Simulation summary

| crystal | symmetry | case | method | remark | result | experiment |
|---|---|---|---|---|---|---|
| monoclinic CdMn$_{2}$Se$_{4}$Zn | Pm | - | AM05+U | - | net magnetic moment μ 0.0 Bohr magnetons per atom | - |
| trigonal In$_{4}$S$_{2}$SeTe | P3m1 | +3% biaxial strain in the (0001) plane | MACE-MPA-0+D3(BJ) (machine-learned potential) | - | V/N 31 Å³ per atom | - |
| tetragonal H$_{5}$Ti$_{4}$ | P-42m | - | PET-OMat-S (machine-learned potential) | - | heat of formation -0.4 eV/atom | - |
| tetragonal AgAl$_{6}$Cu | P4/mmm | - | PET-OMAD-S (machine-learned potential) | without LO-TO splitting | maximum zone-center phonon frequency (no LO-TO splitting) 319 1/cm | - |
| ZrHfSi2O8 | Imm2 | - | PBEsol | - | hole effective mass m$_{h}$* harmonically averaged over directions 1.749 m0 | - |
| tetragonal BeCo$_{2}$Fe | P4/mmm | - | PBEsol | - | unit cell dimension a 3.784 Å; lattice parameter c 2.727 Å; mass per unit volume 7.771 g/cm3; nearest-neighbor distance averaged over all atoms 2.332 Å | - |
| galena (PbS) | - | - | PET-OMat-S (machine-learned potential) | - | isotropic aggregate V$_{P}$ 3.386 km/s; shear sound speed (polycrystalline) 1.896 km/s; Debye temperature Θ$_{D}$ from the average sound velocity 209.3 K | longitudinal speed of sound 3460 m/s, or 3.46 km/s (NaCl type), transverse speed of sound 1910 m/s (NaCl type), Debye temperature 225 K (cubic NaCl, calorimetric, 3-D Debye fit to heat capacity, 50 K to room temperature) |
| half-Heusler RuSbV | F-43m | - | PBE | - | modulus of rigidity (Hill average) 48.37 GPa; VRH-averaged elastic modulus E 132.0 GPa; elastic constant C$_{11}$ 232.9 GPa; elastic constant C$_{12}$ 127.4 GPa; elastic constant C$_{44}$ 45.64 GPa | - |
| orthorhombic Ba$_{3}$O$_{9}$SnTi$_{2}$ | Amm2 | +2.4% uniaxial strain along [001] | SevenNet-l3i5 (machine-learned potential) | - | V/N 14 Å³ per atom | - |
| orthorhombic NbP$_{2}$Ta | Imm2 | +1% biaxial strain in the (001) plane | PBEsol | - | distance from P to its farthest first-shell neighbor 2.537 Å; lattice strain Δd/d$_{0}$ of the (001) planes -0.942 % | - |
| SrHfRu4Si4 | C2/m | - | r2SCAN | - | N(E) within ~0.2 eV of E$_{F}$ 0.444 states/eV per atom | - |
| tetragonal CGeSi$_{2}$ | I-42d | -1.5% biaxial strain in the (100) plane | PET-OMat-S (machine-learned potential) | - | lowest optical-branch frequency at the BZ center (negative for an imaginary mode) 145.6 1/cm | - |